- (001) TaNi₄P₂ surface in No. 136, 8.7 Å thick film: MACE-MPA-0 (machine-learned potential) surface energy per unit area 1.88 J/m^2
- (112̄0) CaAlAsO surface in No. 186, 5.8 Å thick film: HSE surface energy per unit area 0.87 J/m^2
- (100) Cs₂AgAuCl₂Br₄ surface in No. 139, 7.5 Å thick film: HSE surface energy per unit area 0.08 J/m^2
- (101) BaIr₂B₂ surface in No. 139, 7.4 Å thick film: HSE (remark: doubtful: it includes the strain energy of another functional's geometry) surface energy per unit area 1.47 J/m^2
- (001) Pd₃Ag₂Sn surface in No. 10, 20.8 Å thick film: PET-OMat-S (machine-learned potential) surface energy per unit area 0.88 J/m^2
- CoCu2Al3 in P3m1, (11-20) surface, 6.8 Å film: vdW-DF-cx (remark: doubtful: it includes the strain energy of another functional's geometry) surface energy per unit area 1.83 J/m^2
- (110) CrNi₅Zn₄ surface in No. 123, 7.3 Å thick film: HSEsol (remark: doubtful: it includes the strain energy of another functional's geometry) surface energy per unit area 1.99 J/m^2
- (112̄0) CaSn₂ surface in No. 166, 8.8 Å thick film: GGA-PBEsol surface energy per unit area 0.81 J/m^2
- (101̄0) ScPtNiGa surface in No. 186, 14.4 Å thick film: HSE (remark: doubtful: it includes the strain energy of another functional's geometry) surface energy per unit area 1.96 J/m^2
- (112̄0) RbGeSbBr₆ surface in No. 149, 7.2 Å thick film: GGA-PBEsol surface energy per unit area 0.09 J/m^2
- (100) plutonium oxyfluoride surface in No. 129, 7.8 Å thick film: SevenNet-l3i5 (machine-learned potential) surface energy per unit area 0.59 J/m^2
- (001) silver sulfide surface in No. 19, 10.6 Å thick film: HSE (remark: doubtful: it includes the strain energy of another functional's geometry) surface energy per unit area 0.30 J/m^2
- (100) BaAgInP₂ surface in No. 12, 12.9 Å thick film: PET-OMat-S (machine-learned potential) surface energy per unit area 0.27 J/m^2
- (100) KAg₃Te₂ surface in No. 12, 15.7 Å thick film: PET-MAD-S 1.6+D3(BJ) (machine-learned potential) surface energy per unit area 0.61 J/m^2
- (110) Hf₂Nb₂Zn surface in No. 139, 7.0 Å thick film: r²SCAN surface energy per unit area 2.01 J/m^2
- (110) VNi₅ surface in No. 12, 9.4 Å thick film: MEAM (force field) surface energy per unit area 2.19 J/m^2
- (110) V₅CoPt₄ surface in No. 123, 7.5 Å thick film: vdW-DF3-opt2 (remark: doubtful: it includes the strain energy of another functional's geometry) surface energy per unit area 2.95 J/m^2
- (112̄0) ZnMoN₂ surface in No. 194, 7.2 Å thick film: SG4 (remark: doubtful: it includes the strain energy of another functional's geometry) surface energy per unit area 2.79 J/m^2
- (100) Mg₇Sn surface in No. 139, 6.7 Å thick film: GGA-PBEsol surface energy per unit area 0.76 J/m^2
- (001) Mn₂Ni₄Zn₃ surface in No. 12, 22.1 Å thick film: HISS (remark: doubtful: it includes the strain energy of another functional's geometry) surface energy per unit area 1.56 J/m^2
- (110) RhPd₄Ni₄ surface in No. 139, 16.8 Å thick film: r²SCAN surface energy per unit area 1.74 J/m^2
- (010) MnFe₂Ga surface in No. 71, 4.0 Å thick film: HSE (remark: doubtful: it includes the strain energy of another functional's geometry) surface energy per unit area 1.31 J/m^2
- (112̄0) K₂PdNiH₆ surface in No. 164, 5.6 Å thick film: r²SCAN surface energy per unit area 0.34 J/m^2
- (101) Hf₃Ge₂ surface in No. 127, 9.7 Å thick film: SevenNet-l3i5 (machine-learned potential) surface energy per unit area 1.72 J/m^2